formula, symmetry, case, functional, remark, result
YCu2Zn, Pnma, -, LDA, -, "near-Fermi-level density of states (DOS, window half-width ≈ 0.4 eV) 0.533 states/eV per atom"
Mn2FeAl, F-43m, -, BEEF-vdW, -, "near-Fermi-level density of states (DOS, window half-width ≈ 0.4 eV) 1.230 states/eV per atom; spin polarisation in the vicinity of the Fermi level 13.03 %"
TaWSi4, C2/m, "Bi substituting for Si (next to 5 Si, 4 Ta and 1 W), 1 in 24", HSE06, -, "near-Fermi-level density of states (DOS, window half-width ≈ 0.4 eV) 0.202 states/eV per atom"
TiMo5Al2, P-4m2, "Cd at the Al position (CdAl), sublattice concentration 1/8", PBEsol, -, "near-Fermi-level density of states (DOS, window half-width ≈ 0.4 eV) 0.710 states/eV per atom"
TaWS4, P-6m2, "neutral S vacancy (next to 3 W), 24-atom cell", optB88-vdW, -, "near-Fermi-level density of states (DOS, window half-width ≈ 0.4 eV) 0.437 states/eV per atom"
Rh4Ni3PtGe4, P-43m, -, optB86b-vdW, -, "near-Fermi-level density of states (DOS, window half-width ≈ 0.4 eV) 0.479 states/eV per atom; energy of mixing ΔE_mix (reference states: RhPtGe and RhNiGe, both in space group F-43m) 9.888 meV/atom"
cubic TiAl3, -, "Ge at the Al position (GeAl), sublattice concentration 1/24", LDA, -, "near-Fermi-level density of states (DOS, window half-width ≈ 0.4 eV) 0.565 states/eV per atom"
Mg11PbNb4Ir16, I4/mmm, -, PBEsol, -, "near-Fermi-level density of states (DOS, window half-width ≈ 0.4 eV) 0.201 states/eV per atom"
SnMoSe4, Cm, "neutral Mo monovacancy (VMo), simulation box of 36 atoms", HSE06, -, "near-Fermi-level density of states (DOS, window half-width ≈ 0.4 eV) 0.202 states/eV per atom"
MgTi2C, R3m, "N at the C position (NC), sublattice concentration 1/7", LDA, -, "near-Fermi-level density of states (DOS, window half-width ≈ 0.4 eV) 0.724 states/eV per atom"
MnZnGa2, P4/mmm, "Fe substituting for Mn, 1 in 8", HSE06, -, "near-Fermi-level density of states (DOS, window half-width ≈ 0.4 eV) 0.221 states/eV per atom; spin polarisation in the vicinity of the Fermi level 2.09 %; total magnetic moment per cell 0.887 μ_B; maximum site-projected spin moment 4.154 μ_B"
Ga3N2P, Imm2, "Si substituting for P, 1 in 5", PBEsol, -, "near-Fermi-level density of states (DOS, window half-width ≈ 0.4 eV) 0.114 states/eV per atom"
AuCuInSn3, P3m1, "neutral Cu monovacancy (VCu) (next to 2 In and 6 Sn), simulation box of 36 atoms", BEEF-vdW, -, "near-Fermi-level density of states (DOS, window half-width ≈ 0.4 eV) 0.422 states/eV per atom"
Sr4CaB3N6, Im-3m, -, PBEsol, -, "near-Fermi-level density of states (DOS, window half-width ≈ 0.4 eV) 0.399 states/eV per atom"
Ga3B15P16O2, P3, distant dopant pair, LDA, -, "near-Fermi-level density of states (DOS, window half-width ≈ 0.4 eV) 0.105 states/eV per atom"
WRh3, P63/mmc, "Sr substituting for W, 1 in 6", PBEsol, -, "near-Fermi-level density of states (DOS, window half-width ≈ 0.4 eV) 0.704 states/eV per atom"
Mg3Sc3CuGe2, P31m, "Pb at the Ge position (PbGe), sublattice concentration 1/6", PBEsol, -, "near-Fermi-level density of states (DOS, window half-width ≈ 0.4 eV) 0.499 states/eV per atom"
FePdAl2, P4/mmm, -, MS-B86bl, -, "near-Fermi-level density of states (DOS, window half-width ≈ 0.4 eV) 0.286 states/eV per atom"
NbCo2Cu, Fm-3m, "neutral Co-on-Nb antisite, 32-atom cell", LDA, -, "near-Fermi-level density of states (DOS, window half-width ≈ 0.4 eV) 0.835 states/eV per atom; spin polarisation in the vicinity of the Fermi level -14.97 %; total magnetic moment per cell 3.448 μ_B; maximum site-projected spin moment 1.665 μ_B"
MgRh4Ge6, I-42m, "neutral interstitial N (N(i)), simulation box of 33 atoms", HSE06, -, "near-Fermi-level density of states (DOS, window half-width ≈ 0.4 eV) 0.160 states/eV per atom"
NbCo4Ni, F-43m, "neutral Nb antisite on the Co site (NbCo), simulation box of 24 atoms", r2SCAN+rVV10, -, "near-Fermi-level density of states (DOS, window half-width ≈ 0.4 eV) 0.966 states/eV per atom; spin polarisation in the vicinity of the Fermi level -49.21 %; total magnetic moment per cell 21.51 μ_B; maximum site-projected spin moment 1.813 μ_B"
La8Rh5Ag, I-4, "Ir substituting for Rh (site 2 of 2), 1 in 10", r2SCAN+SOC, -, "near-Fermi-level density of states (DOS, window half-width ≈ 0.4 eV) 0.603 states/eV per atom"
CuFeCoGe2, Pmma, -, HSE06, -, "near-Fermi-level density of states (DOS, window half-width ≈ 0.4 eV) 0.284 states/eV per atom"
Pd2Ag2Zn, I4/mmm, -, r2SCAN, -, "near-Fermi-level density of states (DOS, window half-width ≈ 0.4 eV) 0.242 states/eV per atom; Voigt–Reuss–Hill shear modulus 43.48 GPa; modulus of elasticity (Hill average) 117.6 GPa; isotropic Poisson ratio (VRH) 0.353; isotropic aggregate VP 4.241 km s⁻¹; speed of sound (shear waves, polycrystal) 2.023 km s⁻¹"
Ir3Pt, P4/mmm, "neutral Ir monovacancy (VIr) (next to 12 Ir), simulation box of 48 atoms", r2SCAN, -, "near-Fermi-level density of states (DOS, window half-width ≈ 0.4 eV) 1.047 states/eV per atom"
ScTiCu4Al2, P4/mmm, -, HSEsol, -, "near-Fermi-level density of states (DOS, window half-width ≈ 0.4 eV) 0.230 states/eV per atom"
Ba2MgAu6Al, R-3m, -, r2SCAN, -, "near-Fermi-level density of states (DOS, window half-width ≈ 0.4 eV) 0.387 states/eV per atom"
1T-PtSe2, -, "Ag at the Pt position (AgPt), sublattice concentration 1/9", rev-vdW-DF2, -, "near-Fermi-level density of states (DOS, window half-width ≈ 0.4 eV) 0.327 states/eV per atom"
Pd8Sn3Pb, Pm, -, r2SCAN, -, "near-Fermi-level density of states (DOS, window half-width ≈ 0.4 eV) 0.347 states/eV per atom"
HfNi2Te3, C2/m, -, optPBE-vdW, -, "near-Fermi-level density of states (DOS, window half-width ≈ 0.4 eV) 0.812 states/eV per atom"
A15 Cr3Pt, -, "Sn at the Pt position (SnPt), 12.5% Sn substitution", HSE06, -, "near-Fermi-level density of states (DOS, window half-width ≈ 0.4 eV) 0.813 states/eV per atom"
SrAuP, Immm, -, GAM, doubtful, "near-Fermi-level density of states (DOS, window half-width ≈ 0.4 eV) 0.123 states/eV per atom"